We ran r²SCAN on monoclinic Hf2ZrNiSi4 (space group #6) (-1% [010] uniaxial strain) and found that its first-shell Si bond distance (max.) is 3.152 Å and its mean transverse strain ε_trans is 0.536 %.